- dried non-crystalline SiO2 featuring exposed, strained Si sites and free OH groups at an areal density of 1.4 nm⁻², reaction Si3H8 → SiH(SiH3)2* + H* (opening one of the surface's Si-O bonds), in-plane cell area 1.45 nm²: r²SCAN+rVV10 (remark: this method missed its lab check on barriers; one patch of a glass that a learned potential made; the slab has a lower form) activation barrier (from the adsorbed state) 0.46 eV, transition-state energy (relative to the separated reactants) -0.12 eV
- H-terminated Si(111), reaction Si2H6(g) + H* → Si2H5* + H2(g) (exchange with a surface group; the molecule's Si atom gives one of its own H atoms to the leaving group, and takes the surface's) at a surface Si atom, A_cell = 1.15 nm²: HSE06-D3(BJ)//r²SCAN+rVV10 with a ωB97M-V cluster correction (remark: not checked against measurements) activation barrier (from the adsorbed state) 2.25 eV, transition-state energy (relative to the separated reactants) 1.95 eV, reverse barrier (from the adsorbed products) 2.31 eV, overall barrier (largest rise from any state to a later one, desorption included) 2.25 eV